Simulation summary

Task: estimate the r2SCAN+rVV10 result for the reaction N-H* + SiH(NMe2)3 → N-SiH(NMe2)2* + HNMe2 (first ligand exchange) on NH2/H-terminated Si(100)-(2×1) (one of each per dimer, all NH2 on the same side of the dimer row) (lateral cell size 1.18 nm²).
Answer: change in the cell's outward dipole (at the transition state, from the surface before the step) 0.51 e Å, Hirshfeld charge of the reacting H atom (at the transition state) 0.07 e, Hirshfeld charge of the reacting Si atom (at the transition state) 0.42 e and change in the cell's outward dipole (after the step, with any gaseous product gone, from the surface before the step) 0.13 e Å